Computed values

According to PET-MAD-S 1.6+D3(BJ) (machine-learned potential), YLu2N3 (010) (No. 71) (thickness t = 9.6 Å) has a specific surface energy of 1.6 J m-2. At the PET-OMat-S (machine-learned potential) level, GaInAs2 (11-20) (No. 156) (thickness t = 4.1 Å) shows a specific surface energy of 0.4 J m-2. According to DFT (PBE), Pb4AuRh (100) (No. 97) (thickness t = 10.4 Å) (remark: doubtful: it includes the strain energy of another functional's geometry) has a specific surface energy of 0.4 J m-2. According to DFT (r2SCAN), tetragonal barium dioxide (110) (thickness t = 16.0 Å) has a specific surface energy of 0.5 J m-2. According to DFT (r2SCAN), Mo3W4 (001) (No. 139) (thickness t = 11.0 Å) has a specific surface energy of 4.3 J m-2. According to DFT (PBE), Sn2CuNi3 (11-20) (No. 187) (thickness t = 4.3 Å) has a specific surface energy of 0.8 J m-2. According to DFT (LDA), the (11-20) surface of Hf4C3N (R-3m) (8.2 Å film) (remark: doubtful: it includes the strain energy of another functional's geometry) has a specific surface energy of 3.8 J m-2. According to DFT (PBEsol), GaNi2HfAs (100) (No. 107) (thickness t = 5.7 Å) (remark: doubtful: it includes the strain energy of another functional's geometry) has a specific surface energy of 1.8 J m-2.